When MgZnF4 [Pnc2] is calculated with r²SCAN+SOC, the spin splitting ΔE$_{VB}$ is 0.00 meV and the spin-splitting energy ΔE (CB) is 0.00 meV.
When Pt$_2$GaGe [P2$_1$/m] is calculated with r2SCAN meta-GGA, the ⟨q$_{Bader}$⟩(Pt) is -0.73 e, the ⟨q$_{Bader}$⟩(Ga) is 0.79 e and the ⟨q$_{Bader}$⟩(Ge) is 0.67 e.
When NbNiZn [Pmma] is calculated with r2SCAN meta-GGA, the ⟨q$_{Bader}$⟩(Nb) is 0.94 e, the ⟨q$_{Bader}$⟩(Ni) is -0.66 e and the ⟨q$_{Bader}$⟩(Zn) is -0.28 e.
When C$_8$H$_{12}$N$_8$O$_5$ [P$\bar{1}$] is calculated with r²SCAN+rVV10, the hole mass along an axis tilted 17° from [111] is 6.0 m0, the hole mass along an axis tilted 10° from [1$\bar{1}$$\bar{1}$] is 16 m0 and the hole mass along an axis tilted 18° from [01$\bar{1}$] is 22 m0.
We ran r²SCAN+rVV10 on CsAgPaSe$_4$ [P2$_1$/m] and found that its ⟨q$_{Bader}$⟩(Cs) is 0.79 e, its ⟨q$_{Bader}$⟩(Ag) is 0.20 e, its ⟨q$_{Bader}$⟩(Pa) is 2.13 e and its ⟨q$_{Bader}$⟩(Se) is -0.78 e.
We ran r²SCAN+rVV10 shifted to the HSE06 gap on C$_{14}$H$_{10}$F$_2$N$_2$ [P2$_1$/c] and found that its principal refractive index at 589 nm (33° from a) is 1.54, its refractive index at 33° from [001] at a wavelength of 589 nm is 2.14 and its index of refraction along b at a wavelength of 589 nm is 2.55.
We ran r²SCAN+rVV10 on K$_2$NaCdBr$_5$ [Cmc2$_1$] and found that its hole effective mass along the c axis is 3.1 m0, its hole effective mass along the a axis is 9.4 m0 and its b-axis hole effective mass is 44 m0.
We ran r2SCAN meta-GGA on ordered CaMg$_{0.8}$Zn$_{0.2}$ [P4/mmm] and found that its elastic stiffness C11 is 40.0 GPa, its elastic stiffness C12 is 19.4 GPa, its elastic stiffness C13 is 24.6 GPa, its elastic stiffness C33 is 34.2 GPa, its elastic stiffness C44 is 30.3 GPa and its elastic stiffness C66 is 24.3 GPa.